DFT-HSE06 run on alpha-alumina (space group R-3c, No. 167), La_{Al} center, M_tot = 2 μ_B at q = +2, M_tot = 1 μ_B at q = +1 finished: double donor level (2+/1+) above E_v = 0.38 eV, double donor level (2+/1+) below E_c = 7.74 eV
DD-r2SCAN run on α-quartz germanium dioxide (space group P3_121, No. 152), Al_{Ge}-Al_{Ge} associate, most favourable atomic arrangement for each defect charge (remark: the pair may not be bound; not checked against measurements) finished: double acceptor level (1−/2−) above E_v = 4.53 eV, pressure coefficient of ε(-1/-2) − E_V = -37 meV/GPa, pressure coefficient of the depth of the (-1/-2) charge transition level below the conduction band edge = 84 meV/GPa
G₀W₀@r2SCAN + r2SCAN relaxation energies run on rhombohedral yttrium oxyfluoride, Pd_{Y} center (remark: less sure for a partly filled d or f shell; a charge may not be stable; the host's gap may be too narrow; not converged with the cell's size; not checked against measurements) finished: acceptor level (0/1−) above E_v = 1.97 eV
DD-r2SCAN run on 4H-silicon carbide, Si_{C}-F_{i} associate, at the k site of the C sublattice, magnetization 1 μB (charge state +2) and 0 μB (charge state +1), metastable geometry in charge state +2 (remark: one charge is never the lowest (negative U)) finished: double donor level (2+/1+) above E_v = 0.22 eV, double donor level (2+/1+) below E_c = 3.28 eV
DD-r2SCAN run on BN (space group F-43m), Ni on B's site, net spin 2 μB at charge -1 and 1 μB at charge -2 finished: double acceptor level (1−/2−) above E_v = 5.76 eV, double acceptor level (1−/2−) below E_c = 0.92 eV
DD-RSH-CAM run on 2H-molybdenum diselenide, Cr_{i} center (remark: a lower state may be missing; a less sure level; less sure for a partly filled d or f shell; this method missed its lab check) finished: double donor level (2+/1+) above E_v = 0.38 eV, double donor level (2+/1+) below E_c = 1.00 eV
HISS run on diamond cubic silicon, Au_{Si}-Li_{i} associate, M_tot = 2 μ_B at q = 0, M_tot = 1 μ_B at q = -1 (remark: the spin is unsure; this method missed its lab check) finished: acceptor level (0/1−) above E_v = 0.91 eV, acceptor level (0/1−) below E_c = 0.51 eV
DD-r2SCAN run on wurtzite gallium nitride (space group P6_3mc, No. 186), As_{N}-Fe_{Ga} associate, most favourable atomic arrangement for each defect charge (remark: not checked against measurements) finished: acceptor level (0/1−) above E_v = 3.00 eV, pressure coefficient of ε(0/-1) − E_V = 8 meV/GPa, pressure coefficient of the depth of the (0/-1) charge transition level below the conduction band edge = 30 meV/GPa
r2SCAN+rVV10 with HSE06 band edges run on MgZnSe2 (space group P-4m2), Si on Mg's site, an ordered alloy (remark: the host's gap may be too narrow) finished: transition level (2+/0) above E_v = 1.97 eV, transition level (2+/0) below E_c = 0.98 eV
DFT-HSE06 run on ferroelectric orthorhombic zirconia, Gd_{Zr} center (remark: the host's gap may be too narrow; not checked against measurements; 4f levels left out) finished: transition level (1+/1−) above E_v = 0.80 eV
DFT-HSE06 run on MgO (space group Fm-3m), Fe on Mg's site, net spin 5 μB at charge +1 and 4 μB at charge 0 finished: donor level (1+/0) above E_v = 2.99 eV, donor level (1+/0) below E_c = 3.55 eV
DFT-r2SCAN run on monoclinic gallium oxide, Ti_{Ga}-Zn_{Ga} associate, most favourable atomic arrangement for each defect charge (remark: its two charges lie on unlike sites or axes; not checked against measurements) finished: donor level (1+/0) above E_v = 0.00 eV, pressure coefficient of ε(+1/0) − E_V = 2 meV/GPa, pressure coefficient of the depth of the (+1/0) charge transition level below the conduction band edge = 43 meV/GPa
DD-r2SCAN run on m-hafnium oxide, Ba_{Hf}-Nb_{Hf} associate, most favourable atomic arrangement for each defect charge (remark: not checked against measurements) finished: double acceptor level (1−/2−) above E_v = 4.64 eV, pressure coefficient of ε(-1/-2) − E_V = 12 meV/GPa, pressure coefficient of the depth of the (-1/-2) charge transition level below the conduction band edge = -4 meV/GPa
r2SCAN+rVV10 with spin–orbit coupling run on B interstitial inside the layer of free-standing monolayer 1T-HfS2 (remark: a carrier spreads over the cell; such values missed their lab check) finished: donor level (1+/0) above E_v = 1.30 eV, donor level (1+/0) below E_c = 0.26 eV, absolute (+1/0) transition level (vacuum level = 0) = -5.34 eV, acceptor level (0/1−) above E_v = 1.64 eV, acceptor level (0/1−) below E_c = -0.08 eV, absolute (0/-1) transition level (vacuum level = 0) = -5.00 eV
DFT-HSE06 run on zinc-blende gallium arsenide (space group F-43m, No. 216), Vac_{As}-H_{i} associate, net spin moment of 0 μB for the 0 charge state and 1 μB for the -1, metastable (not ground-state) structure at 0 and -1 (remark: one charge is never the lowest (negative U)) finished: acceptor level (0/1−) above E_v = 1.20 eV, acceptor level (0/1−) below E_c = 0.15 eV
DFT-HSE06 run on zircon-type hafnium silicate, Se_{O} center (remark: a charge may not be stable; the host's gap may be too narrow) finished: double donor level (2+/1+) above E_v = 1.98 eV, double donor level (2+/1+) below E_c = 5.26 eV, donor level (1+/0) above E_v = 2.15 eV, donor level (1+/0) below E_c = 5.09 eV